{"compound": "amorphous InGaZnO4 with 6.9 OH per nm²", "system": "In atom (in C2H7InNO; bonded to O and N, and to 2 O of the surface) of the adsorbed product of the step O-In(NMe2)2* + H2O → O-In(NMe2)(OH)* + HNMe2 (earlier: In(NMe2)3 monomer binds at O-H and loses NMe2 as HNMe2), coverage 0.86 per nm²", "method": "r²SCAN ΔSCF on r²SCAN+rVV10 geometries", "remark": "not checked against measurements; one small patch, and a learned potential made the glass; the surface is metastable, as it has a lower form; the product may have lower forms", "core-level In 3d5/2 binding-energy shift (relative to In bonded to 3 N in gaseous In(NMe2)3) [eV]": -0.21, "initial-state part of the In 3d5/2 shift (relative to In bonded to 3 N in gaseous In(NMe2)3) [eV]": 0.46, "final-state (screening) part of the In 3d5/2 shift (relative to In bonded to 3 N in gaseous In(NMe2)3) [eV]": -0.67}